Crystal & Case & Theory & Oxygen 2p content of the orbital containing the added electron in the relaxed negative ion [%] & Selenium 4p content of the orbital containing the added electron in the relaxed negative ion [%] & Carbon 2p content of the orbital containing the added electron in the relaxed negative ion [%] & RMS radius of the excess-electron orbital in the relaxed anion [Å] \\
\hline
gaseous SeMe(OtBu) & name: (tert-butoxo)(methyl)selenium & ωB97M-V//ωB97X-D3(BJ) & 56 & 30 & 6 & 2.0 \\